- dimerized Si(100)-(2×1) with one terminal Si-H bond per dimer atom, etch step H2O2(g) → H2O (near the surface, with no covalent bond to it) + O (on the site's neighbour Si and a further Si), with the surface's Si-Si parted (the first reaction of H2O2 near the Si-Si back bond of (*Si)2(*SiH)SiH; biaxially strained by +2%), A_cell = 1.23 nm²: r²SCAN+rVV10 scissile O–O bond length in the transition-state geometry 1.74 Å, lower bound on the imaginary frequency of the transition state 362 cm-1